Simulation summary

scalar-relativistic MP2 predicts that the P–Sn pair (neutral atoms, isolated) (lowest state found, E(AB) − E(A) − E(B)) (remark: not checked against measurements) has a potential energy of interaction with the atoms 0.25 Å apart of 8006.9 eV, a potential energy of interaction with the atoms 0.3 Å apart of 5342.6 eV, a potential energy of interaction with the atoms 0.35 Å apart of 3699.1 eV, a potential energy of interaction with the atoms 0.4 Å apart of 2598.2 eV, a potential energy of interaction with the atoms 0.45 Å apart of 1874.7 eV and a potential energy of interaction with the atoms 0.5 Å apart of 1388.5 eV.

HSE06-D3//r2SCAN+rVV10 predicts that EtCOOH adsorbed on amorphous SiO2 with 4.1 OH per nm² (non-dissociative adsorption, θ = 0.69 nm⁻²) (remark: the same calculation in r2SCAN+rVV10 missed its lab check; one small patch, and a learned potential made the glass; the surface is metastable, as it has a lower form) has an adsorption energy, defined as E(adsorbate/surface) − E(surface) − E(free adsorbate) of -1.21 eV.

r2SCAN+rVV10 gives a superlattice of alternating rutile TiO$_2$ and HfO$_2$ layers in the (110) orientation (period of 1 + 3 cation planes, relaxed to zero stress, Pm) (remark: not checked against measurements) an effective number of nearest neighbors around Hf of 6, a Δr$_{max}$(Hf) from the ideal site of 0.08 Å and a Δr$_{max}$(O) from the ideal site of 0.12 Å.

r2SCAN gives an In atom (bonded to 6 O; 2.97 Å from the defect) at interstitial H (charge +1; as a hydroxyl; nearest metals Ga at 2.6 Å, Zn at 2.7 Å, In at 2.7 Å, In at 3.0 Å and In at 3.0 Å) in InGaZnO$_4$ (amorphous, quench rate = 270 K/ps) (remark: not checked against measurements; a learned potential made the glass; includes a lasting rearrangement of the glass; without the cell's charged background, about 0.2 eV higher per unit of positive charge; with the core hole its sign may differ) an initial-state In 1s core-level binding energy shift relative to the In average in the defect-free film of 0.31 eV and an In 1s binding energy shift in the initial-state approximation, relative to the same atom without the defect of -0.03 eV.

ωB97M-V//ωB97X-D3(BJ) gives gaseous Sn(SH)⁻ (triplet, anion of: (sulfanyl)tin) (remark: the singlet is spin-contaminated, so the true gap is probably about twice this) an electronic energy of the singlet state with respect to the triplet state of 0.15 eV.

HSE06 predicts that an adatom of F on the S face of free-standing Janus 2H-MoSSe monolayer has a most positive stable charge state of 1 e and a lowest stable charge state of -1 e.

LAK on r2SCAN geometries predicts that an O atom (bonded to 1 In, 1 Ga and 1 Zn; 2.91 Å from the defect) at an O vacancy holding one H (charge -1; as H on metal; the missing O was bonded to 2 In, 1 Ga and 1 Zn; nearest metals Ga at 1.9 Å, Zn at 1.9 Å, In at 2.1 Å, In at 2.3 Å and In at 3.7 Å) in a-In–Ga–Zn–O with cation ratio In:Ga:Zn = 3:1:2 (remark: such values missed their lab check; a learned potential made the glass; metals trap two of the electrons, and in HSE06 such forms are almost never as stable as charge +1) has a nuclear quadrupole coupling constant C_Q of ¹⁷O of 4.28 MHz.

PBEsol gives a free-standing 0.59 nm diameter [100] nanowire of Co (Fm-3m) (9 atoms per repeat, 300 K, current along the wire) (remark: not checked against measurements; a lower magnetic state may have been missed) a ballistic Landauer conductance of 5.41 G₀, a specific ballistic conductance G$_b$/A of 1.55 ×10¹⁵ S/m², a ballistic G/A as a fraction of the bulk value of 0.892, a conductivity relative to bulk at the same constant relaxation time of 0.961 and a relative contribution of the majority spin channel to the total ballistic conductance of 46 %.

r2SCAN+rVV10 gives wurtzite-structure GaN with 16.7% of its cation sites occupied by Lu (film orientation (0001), biaxial strain +3%, one Ga$_{40}$Lu$_8$N$_{48}$ SQS, switching path: uniform, via layered hexagonal) (remark: this method missed its lab check; real films switch at far lower fields) an ideal coercive field from the steepest point of the switching energy profile, forward of 26.7 MV/cm and an intrinsic E$_c$ from the steepest slope of the path (backward) of 26.9 MV/cm.

ωB97X-D3(BJ) gives gaseous FeOCl2⁺ (sextet, rearranged, cation of: dichlorooxoiron) a distance between Fe and O of 1.810 Å and a Fe-Cl distance (min.) of 2.054 Å.

LAK on r2SCAN geometries predicts that an O atom (bonded to 4 In at 2.18 to 2.28 Å) in In$_2$O$_3$ (amorphous) (pristine structure from quench run 2) (remark: such values missed their lab check; a learned potential made the glass) has a nuclear quadrupole coupling constant C_Q of ¹⁷O of 0.96 MHz.

r2SCAN predicts that a C$_{\mathrm{N}}$ center in Si$_2$N$_2$O (Cmc2$_1$, orthorhombic) (energetically preferred configuration in each charge state) (remark: the supercell may bias an open shell's anisotropy; not checked against measurements) has a slope of the defect formation energy versus biaxial strain in the (001) plane (tensile positive) for charge state 0 of -50 meV/% and a dE_f/dε (uniaxial stress ∥ [100], tensile ε > 0, q = 0) of -8 meV/%.

PBE0-D3(BJ) on r2SCAN+rVV10 geometries predicts that the reaction Zr-O + H2O → Zr-OH + H-O of one molecule with one Zr-O bond in amorphous phase of Zr$_2$Al$_2$O$_7$ (at one typical 2.28 Å bond of the attacked ZrO8 unit, leaving-group O attached to 2 Al and 2 Zr, its other bonds at 99°, 102° and 135° to this one) (remark: not checked against measurements; a learned potential made the glass; other bonds change too; the search is unsure in glasses with a metal) has a pre-reactive complex energy relative to the separated reactants (free molecule and empty glass) of 1.81 eV.

rev-vdW-DF2 predicts that the reaction SiF* + H* → HF* + Si* on Mo(110) (remark: this method missed its lab check) has an activation energy E$_a$ (reference: reactants adsorbed separately) of 2.54 eV.

ωB97M-V//ωB97X-D3(BJ) gives the gas-phase dissociative electron attachment e⁻ + HfCpBr2 → HfCpBr + Br⁻ (remark: not checked against measurements; a ground state's spin is unsure; spin-contaminated) a thermochemical threshold E$_{th}$(0 K) of 1.21 eV.

PBEsol ΔSCF on r2SCAN geometries gives a Zr atom (bonded to 6 O at 1.91 to 2.21 Å; 3.2 Å into the amorphous ZrO2 from the electrode's outer plane) in a stack of amorphous ZrO$_2$ layer between (001)-oriented TiN electrodes with an additional 5.2 oxygen atoms per square nanometre (remark: atoms' shifts narrowly missed their lab check; one small model of the interface; the shift's zero is unsure by a few tenths of an eV) a Zr 3d XPS chemical shift referenced to the average binding energy of amorphous ZrO$_2$ sites 3 to 5.5 Å from the metal of -0.48 eV, a Zr 3d core-level shift in the initial-state approximation with respect to the mean line in the amorphous ZrO$_2$ between 3 and 5.5 Å from the metal of -0.56 eV and a final-state screening component of the Zr 3d XPS shift relative to the mean line 3–5.5 Å into the amorphous ZrO$_2$ from the metal of 0.08 eV.